BeS2Zn (Cm); r²SCAN+D3(BJ)-ATM (remark: doubtful: it includes the strain energy of another functional's geometry); E_form: -1.13 eV/atom